Calculated properties

When InGa3BP5 (R3m) is calculated with HSE06, the average electron effective mass is 0.21 m0.
When AuF6Fe (#148) is calculated with vdW-DF-C09, the average electron effective mass is 1.31 m0.
We ran rev-vdW-DF2 on B3N2Sb (R32) and found that its average electron effective mass is 0.90 m0.
When ordered Cs0.5K0.5MgAs (#99) is calculated with LDA, the average electron effective mass is 0.14 m0.
When ordered MgSe0.125Te0.875 (#156) is calculated with HSE06, the average electron effective mass is 0.26 m0.
We ran LDA on TlSeO3F (P21/m) and found that its average electron effective mass is 0.71 m0.
When Zn4S2SeTe (I-42m) is calculated with PBEsol, the average electron effective mass is 0.13 m0.
When BaHfS3 (R-3c) is calculated with r²SCAN, the average electron effective mass is 0.33 m0.
We ran LDA on Sn4GeSi3 (Cm) (remark: doubtful) and found that its average electron effective mass is 0.13 m0.
We ran LDA on CdMgO3Zn (#11) and found that its average electron effective mass is 0.20 m0.
When Cl8Ge2Ti (#12) is calculated with rVV10 (remark: doubtful), the average electron effective mass is 1.28 m0.
When RbPtO6I (P312) is calculated with PBEsol (remark: doubtful), the average electron effective mass is 1.18 m0.
We ran r²SCAN on BaPbTe2 (#160) and found that its average electron effective mass is 0.25 m0.
We ran r²SCAN+D3(BJ) on AgAlMg2S4 (#121) and found that its average electron effective mass is 0.26 m0.
We ran rev-vdW-DF2 on Cl6Na2PbSr (#146) and found that its average electron effective mass is 1.16 m0.
We ran r²SCAN on ScGaWO6 (P-31c) and found that its average electron effective mass is 1.22 m0.
When BaPbNb2N2O4 (I4mm) is calculated with BLYP (remark: doubtful), the average electron effective mass is 0.60 m0.
When Al3GaIn2Sb6 (#115) is calculated with AK13 (remark: doubtful), the average electron effective mass is 0.10 m0.
We ran PBEsol on In2N5Sc2Y (#8) and found that its average electron effective mass is 0.46 m0.
We ran vdW-DF3-opt2 on HNaSeZn (#166) and found that its average electron effective mass is 0.17 m0.
We ran r²SCAN on ordered Cd0.6Hg0.4S0.6Se0.4 (#160) and found that its average electron effective mass is 0.05 m0.
When ordered Mg1.5Cd0.5OS (#5) is calculated with LDA, the average electron effective mass is 0.23 m0.
We ran r²SCAN on KLiSbTl (#160) and found that its average electron effective mass is 0.29 m0.
When ISSc (#166) is calculated with LDA (VWN), the average electron effective mass is 2.24 m0.
When RbNaMgCl4 (I4mm) is calculated with optB88-vdW, the average electron effective mass is 0.41 m0.
When Ge4NiPt3Ti4 (#215) is calculated with PBEsol, the average electron effective mass is 1.23 m0.
We ran HSE03 on CuNaS (#194) and found that its average electron effective mass is 0.19 m0.
We ran PBEsol on Br4PbSr (#123) and found that its average electron effective mass is 0.35 m0.
We ran HSE06 on CdHg2S3 (Cc) and found that its average electron effective mass is 0.09 m0.
We ran rVV10 on Br3F4Ge4I (#8) and found that its average electron effective mass is 0.56 m0.
We ran r²SCAN on Hg2Mg3S6Zn (#8) and found that its average electron effective mass is 0.19 m0.
When Cd6SeTe5 (#157) is calculated with r²SCAN, the average electron effective mass is 0.09 m0.